{"formula": "LaZnSi", "sg": "P-6m2", "xc": "PBEsol+SOC", "average DOS within approximately ±0.2 eV of the Fermi level [states/eV per atom]": 0.866}
{"formula": "Pb₃SeTe₂", "sg": "Pmmn, #59", "xc": "GGA-PBEsol", "V/N [Å³ per atom]": 31.8}
{"formula": "Cu₂BaSiSe₄", "sg": "I222, #23", "case": "uniaxial [100] strain of +1.6%, laterally clamped", "xc": "GGA-PBEsol", "E_strained − E_unstrained [meV atom⁻¹]": 1.330, "σ_uniaxial (tensile > 0) [GPa]": 1.387}
{"formula": "MnTiF6", "sg": "Fm-3m", "case": "-1% biaxial strain in the (111) plane", "xc": "HSE", "largest atomic spin magnetic moment [μ_B]": 4.229}
{"formula": "ordered Cu₂ZnSn₀.₅Ge₀.₅Se₄", "sg": "C2, #5", "case": "under an applied pressure of 0.5 GPa", "xc": "TPSSh", "calculated minimum direct energy gap [eV]": 0.735}
{"formula": "ZnIn₅", "sg": "Pmma, #51", "case": "lattice fixed to that of Mg₅Zn", "xc": "HSE", "average DOS within approximately ±0.4 eV of the Fermi level [states/eV per atom]": 0.406}
{"formula": "Mg2Cu2Si3", "sg": "C2/m", "xc": "PET-OMat-S (machine-learned potential)", "formation energy per atom [eV atom⁻¹]": 0.00}
{"formula": "VKCs₂Br₆", "sg": "Fm3̄m, #225", "case": "moments aligned ferromagnetically", "xc": "GGA-PBEsol", "remark": "doubtful: the average over energy may be far from the value at the Fermi level itself, and can even change the other way", "average DOS within approximately ±0.4 eV of the Fermi level [states/eV per atom]": 0.411}